Computed values

Calculations on free holes in orthorhombic zinc germanium nitride with r²SCAN with spin–orbit coupling yield a Seebeck coefficient α for a doping density of 1e+18/cm³ at 900 K of 770 μV/K, a Seebeck coefficient α for a doping density of 1e+19/cm³ at 900 K of 571 μV/K, a Seebeck coefficient α for a doping density of 1e+20/cm³ at 900 K of 375 μV/K and a Seebeck coefficient α for a doping density of 1e+21/cm³ at 900 K of 191 μV/K. With r²SCAN with spin–orbit coupling, we obtain for free holes in strontium metavanadate (C2/c) (remark: The holes are so heavy that they may hop rather than move in bands, which the calculation assumes) a Seebeck coefficient α for a doping density of 1e+18/cm³ at 600 K of 866 μV/K, a Seebeck coefficient α for a doping density of 1e+19/cm³ at 600 K of 668 μV/K, a Seebeck coefficient α for a doping density of 1e+20/cm³ at 600 K of 470 μV/K and a Seebeck coefficient α for a doping density of 1e+21/cm³ at 600 K of 272 μV/K. Calculations on chromium oxide trifluoride (P4_1) (for T = 300 K) with r²SCAN+U yield a cubic anharmonic force as a percentage of the harmonic force at classical thermal displacements of 17, a four-phonon percentage of the total scattering rate of heat-carrying phonons of 19 and a Wigner coherence term as a percentage of total κL of 25. Calculations on ordered AgInTe1.5S0.5 (C2) with r²SCAN with spin–orbit coupling (remark: The undoped crystal's own electrons and holes change the coefficient by 10 μV/K or more up to 10¹⁸ per cm³ at 600 K and up to 10¹⁹ at 900 K, and the second set's often at heavier doping and lower temperature too. Those values, of which some even have their sign reversed, hang on the gap, and on giving electrons and holes the same relaxation time. r2SCAN usually makes a gap too narrow. HSE06 gives these bands a gap of 0.94 eV) yield an intrinsic Seebeck coefficient at room temperature of -616 μV/K, an intrinsic Seebeck coefficient at 600 K of -333 μV/K and an intrinsic Seebeck coefficient at 900 K of -229 μV/K. Calculations on holes in KNa2BN2 (I4/mmm) with HSE06 with spin–orbit coupling yield a Seebeck coefficient α for a doping density of 1e+18/cm³ at 600 K of 818 μV/K, a Seebeck coefficient α for a doping density of 1e+19/cm³ at 600 K of 620 μV/K, a Seebeck coefficient α for a doping density of 1e+20/cm³ at 600 K of 422 μV/K and a Seebeck coefficient α for a doping density of 1e+21/cm³ at 600 K of 225 μV/K. With r²SCAN with spin–orbit coupling, we obtain for conduction electrons in barium perchlorate (Fddd) a peak relaxation-time-normalized power factor at room temperature of 12 ×10¹⁰ W/(m K² s), a peak relaxation-time-normalized power factor at 600 K of 23 ×10¹⁰ W/(m K² s) and a peak relaxation-time-normalized power factor at 900 K of 29 ×10¹⁰ W/(m K² s). Calculations on IrAsSe (Pca21) with r²SCAN yield an average second-order on-site IFC of Ir atoms of 311 N/m, an average second-order on-site IFC of As atoms of 254 N/m and an average second-order on-site IFC of Se atoms of 222 N/m. With r²SCAN, we obtain for Cu2SiSe3 (Cc) (at 300 K) a cubic anharmonic force as a percentage of the harmonic force at classical thermal displacements of 22 and a four-phonon percentage of the total scattering rate of heat-carrying phonons of 13.